Calculated properties

Hf₇O₁₆Si [P1, triclinic] | r²SCAN | V/N 11.2 Å^3/atom
AlTe2I [I212121], (011) surface | r²SCAN | surface energy per unit area 0.09 J/m^2
LaTiO3 [R-3c] | HSE | HSE06 mean altermagnetic band splitting 0.003 eV
N₂TiZn [P3m1, trigonal] | HSE | theoretical bandgap 2.15 eV